Calculated properties

(0 1 0) GeSiO4 surface (space group Cmmm), slab thickness = 12.3 Å; GGA-PBEsol; E_surf 1.1 J m⁻²
(1 1 0) rock-salt ThS surface, slab thickness = 6.0 Å; r²SCAN; E_surf 1.3 J m⁻²
Fe3Sn (space group P63/mmc), (0001) surface, 4.3 Å film; SevenNet-0 (machine-learned potential); E_surf 1.3 J m⁻²
(0 0 1) cubic Na3SbSe4 surface, slab thickness = 11.1 Å; revPBE+D3(BJ) (remark: doubtful: it includes the strain energy of another functional's geometry); E_surf 0.6 J m⁻²
(11-20) LiNbO3-type LiTaO3 surface, slab thickness = 10.3 Å; RPBE (remark: doubtful: it includes the strain energy of another functional's geometry); E_surf 1.0 J m⁻²
(1 1 1) Mo surface (space group Im-3m), slab thickness = 6.4 Å; GGA-PBE; E_surf 3.2 J m⁻²; vs lab value: Mo (bcc, Im-3m): mean surface energy = 2.2 J/m²
(11-20) In3PAs2 surface (space group P3m1), slab thickness = 6.5 Å; PET-OMat-S+D3(BJ) (machine-learned potential); E_surf 0.7 J m⁻²
indium gallium arsenide (InGa2As3) (space group Imm2), (1 0 0) surface, slab thickness = 6.1 Å; GGA-PBE (remark: doubtful: it includes the strain energy of another functional's geometry); E_surf 0.5 J m⁻²
(1 1 0) B2 ScAg surface, slab thickness = 4.9 Å; PW91; E_surf 1.2 J m⁻²
(1 1 0) cubic GaP surface, slab thickness = 11.7 Å; LDA; E_surf 1.0 J m⁻²; vs lab value: surface energy = 0.94 J/m² ((110) face, fracture energy, fracture experiments)
(0 0 1) alpha-PbO2-type TiO2 surface, slab thickness = 7.3 Å; MACE-MPA-0 (machine-learned potential); E_surf 0.9 J m⁻²; vs lab value: TiO2 (rutile, P42/mnm): mean surface energy = 2.2 J/m² (anhydrous surface)
InGaAsSb (space group R3m), (11-20) surface, 4.3 Å film; LDA; E_surf 0.4 J m⁻²
(1 0 0) MnP-type IrSi surface, slab thickness = 11.1 Å; GGA-PBEsol; E_surf 2.9 J m⁻²
CsYHgSe3 (space group Cmcm), (110) surface, 8.1 Å film; PET-MAD-S 1.6 (machine-learned potential); E_surf 0.3 J m⁻²
(1 1 1) cubic CaF2 surface, slab thickness = 9.4 Å; GGA-PBEsol (remark: doubtful: it includes the strain energy of another functional's geometry); E_surf 0.4 J m⁻²; vs lab value: surface energy = 0.45 J/m² ((111) face, 298 K)
(11-20) intermetallic FePt2Ni4 surface (space group R-3m), slab thickness = 6.6 Å; SevenNet-l3i5 (machine-learned potential); E_surf 1.9 J m⁻²
Nb2CN (space group Pmmn), (001) surface, 18.8 Å film; GGA-PBE (remark: doubtful: it includes the strain energy of another functional's geometry); E_surf 1.9 J m⁻²
InGa2P3 (space group P3m1), (11-20) surface, 7.9 Å film; PBEsol+D3 (remark: doubtful: it includes the strain energy of another functional's geometry); E_surf 0.9 J m⁻²
Si2CGe (space group P3m1), (11-20) surface, 6.9 Å film; MACE-MPA-0 (machine-learned potential); E_surf 0.7 J m⁻²
(1 0 0) C38-type MnAlGe surface, slab thickness = 3.9 Å; LDA (remark: doubtful: it includes the strain energy of another functional's geometry); E_surf 1.7 J m⁻²
vanadium niobium sulfide (VNbS4) (space group Cmmm), (1 0 0) surface, slab thickness = 12.3 Å; GGA-PBEsol; E_surf 0.5 J m⁻²
scandium indium nitride (ScInN2) (space group Pmmn), (0 1 0) surface, slab thickness = 4.6 Å; PET-MAD-S 1.6 (machine-learned potential); E_surf 1.1 J m⁻²
hafnium vanadium nickel silicide (HfVNiSi2) (space group I-4m2), (1 0 0) surface, slab thickness = 3.7 Å; GGA-PBE (remark: doubtful: it includes the strain energy of another functional's geometry); E_surf 1.9 J m⁻²
(11-20) CoNiSbI surface (space group P3m1), slab thickness = 3.9 Å; GGA-PBE (remark: doubtful: it includes the strain energy of another functional's geometry); E_surf 0.3 J m⁻²
scandium gallium nitride (ScGaN2) (space group Pmn21), (1 0 0) surface, slab thickness = 10.0 Å; GGA-PBEsol; E_surf 1.4 J m⁻²
(11-20) WSiC2 surface (space group P63mc), slab thickness = 6.2 Å; GGA-PBE; E_surf 1.9 J m⁻²
(0 0 1) scheelite-type BaWO4 surface (space group I41/a), slab thickness = 6.5 Å; optB88-vdW (remark: doubtful: it includes the strain energy of another functional's geometry); E_surf 0.6 J m⁻²
w-BN (space group P63mc), (10-10) surface, 13.2 Å film; GGA-PBE (remark: doubtful: it includes the strain energy of another functional's geometry); E_surf 2.0 J m⁻²
In2Ga2P3Bi (space group Cm), (010) surface, 4.1 Å film; LDA (remark: doubtful: it includes the strain energy of another functional's geometry); E_surf 0.5 J m⁻²
(1 0 0) Ti2CSi surface (space group Imm2), slab thickness = 4.4 Å; LDA (remark: doubtful: it includes the strain energy of another functional's geometry); E_surf 2.6 J m⁻²
titanium ruthenium germanide (TiRuGe) (space group P4/nmm), (0 0 1) surface, slab thickness = 6.1 Å; GGA-PBE (remark: doubtful: it includes the strain energy of another functional's geometry); E_surf 0.9 J m⁻²
θ-Al2Cu (space group I4/mcm), (101) surface, 3.8 Å film; GGA-PBEsol; E_surf 1.3 J m⁻²